[DFT-r2SCAN] low-density amorphous structure of InGaZnO4 at 5.53 grams per cubic centimetre, Ga atom (neighbours O at 1.81, 1.85, 1.85 and 1.86 Å; nearest metal Zn at 2.69 Å; 2.07 Å from the defect) at an O vacancy (charge +2; the missing O was bonded to 3 Ga and 1 Zn; nearest metals Ga at 2.1 Å, Zn at 2.3 Å, Ga at 2.4 Å, Ga at 2.4 Å and Ga at 3.1 Å) (remark: not checked against measurements; a learned potential made the glass; without the cell's charged background, about 0.2 eV higher per unit of positive charge; with the core hole its sign may differ): initial-state Ga 1s core-level shift (CLS) from the mean Ga binding energy in the defect-free film = 0.54 eV, initial-state Ga 1s core-level binding energy shift relative to the same atom in the defect-free structure = 0.64 eV